According to HSE06-D3(BJ)//r²SCAN+rVV10, the reaction LaCl3(CO)* + CO(g) → LaCl3(CO)2* at a top La atom (originally bonded to 6 O) on bare hexagonal La2O3(0001) (1.20 nm² cell) (remark: not checked against measurements; a state may be metastable; the last uptake includes an O atom's return to its site) has a reaction energy of the ligand's uptake of 0.18 eV.

At the r²SCAN+rVV10 level, the etch step (*O)Si(CH3)3 + HF(g) + NH3(g) → *OH + NH3(g) + SiF(CH3)3(g) (HF breaking the last Si-O back bond, with NH3 as the proton's relay) on (101) surface of α-cristobalite SiO$_2$ bearing 2.4 trimethylsiloxy and 2.4 OH groups per nm² (surface unit cell of 1.63 nm²) (remark: this method missed its lab check on barriers) shows an activation barrier (from the adsorbed state) of 1.12 eV, a transition-state energy (relative to the separated reactants) of -0.44 eV, a reverse barrier (from the adsorbed products) of 1.04 eV and an overall barrier (largest rise from any state to a later one, desorption included) of 1.16 eV.

At the detailed balance with unit sticking on rev-vdW-DF2 level, Al(N(CH3)2)2(CH3O) adsorbed on Al-terminated D023-ZrAl3(110) (remark: this method missed its lab check on binding energies) shows a log10 of the desorption rate constant in s⁻¹ (200 °C) of -14.4, a log10 of the desorption rate constant in s⁻¹ (300 °C) of -8.2 and a log10 of the desorption rate constant in s⁻¹ (400 °C) of -3.8.

According to r²SCAN ΔSCF on r²SCAN+rVV10 geometries, an N atom (bonded to 2 C and Zr; N-C 1.45 Å, N-Zr 2.08 Å) of intact adsorbed Zr(NMe2)4 on bare Cu(111) (coverage 0.67 per nm²) (remark: not checked against measurements; the hole is probably overscreened in this small cell; a charge-transfer final state, so the main line may lie higher) has a core-level N 1s binding-energy shift (relative to N bonded to 2 C and Zr in gaseous Zr(NMe2)4, after adding the adsorbate-free surface's work function) of -0.03 eV and a final-state (screening) part of the N 1s shift (relative to N bonded to 2 C and Zr in gaseous Zr(NMe2)4, after adding the adsorbate-free surface's work function) of -1.57 eV.